Simulation summary

| crystal | system | functional | remark | log10 of the net rate per site in s⁻¹ at 150 °C, for this reaction in the absence of competing ones | log10 of the net rate per site in s⁻¹ at 250 °C, for this reaction in the absence of competing ones | log10 of the net rate per site in s⁻¹ at 350 °C, for this reaction in the absence of competing ones |
|---|---|---|---|---|---|---|
| a-SiO2 with an OH site density of 4.1 sites/nm² | reaction O-H* + HfCl4 → O-HfCl3* + HCl at a full inhibitor layer of butyl(dimethylamino)dimethylsilane (bound by SiMe2(nBu)(NMe2) + H* → SiC6H15* + C2H7N; 2.1 per nm²), less one molecule per cell,, 1.45 nm² surface unit cell, gas-phase pressure of 10 Pa | transition-state theory on HSE06-D3(BJ)//r²SCAN+rVV10 | not checked against measurements; one patch of a glass that a learned potential made; the slab has a lower form; with estimated vibrations | 4.1 | 3.7 | 3.1 |